Simulation summary

CaAuZn3 in Cmcm
functional: r²SCAN
C_abs/V of a small sphere in water (400–700 nm): 22 μm²/μm³
C_abs/V of a small sphere in water (700–1350 nm): 3.1 μm²/μm³

Ta2Ir3B5 in Imm2
functional: r²SCAN
C_abs/V of a small sphere in water (400–700 nm): 11 μm²/μm³
C_abs/V of a small sphere in water (700–1350 nm): 4.4 μm²/μm³

TeSe in Fm-3m
functional: r²SCAN+rVV10
C_abs/V of a small sphere in water (400–700 nm): 1.4 μm²/μm³
C_abs/V of a small sphere in water (700–1350 nm): 0.24 μm²/μm³

ScNi3B2 in Imma
functional: r²SCAN
C_abs/V of a small sphere in water (400–700 nm): 16 μm²/μm³
C_abs/V of a small sphere in water (700–1350 nm): 6.0 μm²/μm³